Simulation summary

| crystal | case | method | remark | shift of the top interface's electron barrier from the stoichiometric interface's [eV] |
|---|---|---|---|---|
| ferroelectric Pca2_1 Hf₀.₅Zr₀.₅O₂(111) film sandwiched between Ru(0001) electrodes under short-circuit conditions | 6 cation planes thick, ordered alloy, hcp Ru strained to fit the film, abrupt single-domain model, polarization counted from cubic fluorite, with Y in place of all the outermost cations and 1/2 O removed for each outermost cation at its top interface, polarized toward the top interface | LDA on r2SCAN+rVV10 geometries | not checked against measurements | 0.02 |
| ferroelectric Pca2_1 Hf₀.₅Zr₀.₅O₂(001) film sandwiched between Mo(110) electrodes under short-circuit conditions | 8 cation planes thick, ordered alloy, bcc Mo strained to fit the film, abrupt single-domain model, polarization counted from cubic fluorite, with 1/2 O removed and 1/2 F added for each outermost cation at its top interface, polarized away from the top interface | LDA on r2SCAN+rVV10 geometries | not checked against measurements | -0.07 |
| short-circuited Pt/PbTiO₃/Pt heterostructure (tetragonal P4mm film, all layers (001)-oriented) | 17 cation planes thick, ending in PbO, fcc Pt strained to fit the film, abrupt single-domain model, with Ca in place of all the outermost cations at its top interface, polarized away from the top interface | LDA on r2SCAN+rVV10 geometries | not checked against measurements | 0.15 |
| wurtzite Al₀.₆₇Sc₀.₃₃N(0001) capacitor with short-circuited Al(111) electrodes | 8 cation planes thick, ordered alloy with zigzag chains of the rarer cation, fcc Al strained to fit the film, abrupt single-domain model, with 1 N removed and 1 O added for each outermost cation at its top interface, polarized away from the top interface | r2SCAN+rVV10 | not checked against measurements; an electrode reconstructed in the reference capacitor | -0.35 |
| polar Pca2_1 Hf₀.₅Zr₀.₅O₂(001) slab between the Ti faces of two TiN(111) electrodes shorted together | t = 8 cation layers, ordered alloy, B1 TiN strain-matched to the film, abrupt monodomain model, P = 0 for cubic fluorite, 1/6 excess O per outermost cation at the top interface, P pointing from bottom to top | LDA on r2SCAN+rVV10 geometries | not checked against measurements; sensitive to spin; the reference film became distorted at an interface | 0.30 |
| shorted SrRuO₃(001)/BaTiO₃(001)/SrRuO₃(001) MFM stack (tetragonal P4mm ferroelectric, SrO electrode termination) | 17 cation planes thick, ending in TiO2, cubic perovskite SrRuO3 strained to fit the film, abrupt single-domain model, with Hf in place of all the outermost cations at its top interface, polarized away from the top interface | RPBE on r2SCAN+rVV10 geometries | not checked against measurements; a band edge may be pinned at the Fermi level | -0.08 |
| wurtzite Al₀.₆₇Sc₀.₃₃N(0001) capacitor with short-circuited Pt(111) electrodes | 8 cation planes thick, ordered alloy with zigzag chains of the rarer cation, fcc Pt strained to fit the film, abrupt single-domain model, with 2/3 N added for each outermost cation at its top interface, polarized toward the top interface | r2SCAN+rVV10 | not checked against measurements | 0.00 |
| a shorted capacitor of polar (Pca21) Hf0.5Zr0.5O2 (001) between W(110) electrodes | 8 cation planes thick, ordered alloy, bcc W strained to fit the film, abrupt single-domain model, polarization counted from cubic fluorite, with Ti in place of all the outermost cations at its top interface, polarized toward the top interface | PBEsol on r2SCAN+rVV10 geometries | not checked against measurements | 0.06 |
| TiN/Al₀.₆₇Sc₀.₃₃N/TiN stack in short circuit ((0001)-oriented wurtzite film, Ti-terminated (111) electrodes) | 8 cation planes thick, ordered alloy with zigzag chains of the rarer cation, rock-salt TiN strained to fit the film, abrupt single-domain model, with 1/3 N removed for each outermost cation at its top interface, polarized away from the top interface | TASK on r2SCAN+rVV10 geometries | not checked against measurements; the electrode is strained by up to 5.6% | -0.33 |